Computed values

| Crystal | Functional | Remark | Result |
|---|---|---|---|
| vapor-phase elimination of atomic H from ZnHI to give ZnI | CCSD(T)//ωB97X-D3(BJ) | not checked against measurements | ΔE_diss(0 K) 3.27 eV |
| the gas-phase reaction Al(CH3CH(CH2)CH3)2Cl → Al(CH3CH(CH2)CH3)Cl + CH3CH(CH2)CH3 | CCSD(T)//PBE0-D3(BJ) | not checked against measurements | reaction enthalpy at 298 K 330.1 kJ/mol |